Calculated properties

According to r²SCAN+rVV10, the reaction Sc-O + H2O → Sc-OH + H-O of one molecule with one Sc-O bond in vitreous Sc₂O₃ (at one 2.11 Å bond picked for a low transition state and for a low product, with the attacked Sc bonded to 6 O, and the leaving O to 4 Sc at angles of 101°, 104° and 113° to the bond, with the molecule beside it, before it reacts) (remark: a learned potential made the glass) has a Sc···O separation of the attacked centre and the leaving atom of 2.10 Å, a r(Sc_attacked–O_molecule) of 2.18 Å, a distance between the O of the molecule and the transferred H of 1.05 Å and a d(O_leaving–H_transferred) of 3.50 Å.